Computed values

Crystal & Symmetry & Functional & Result \\
\hline
trigonal Al3 N2 P2 Sb1 & P3m1 & RPA@r2SCAN & formation enthalpy -0.49 eV/atom \\
rhombohedral Cl6 In2 K1 Ti1 & R3 & HSE12s & magnetic moment per atom 0.10 Bohr magnetons per atom \\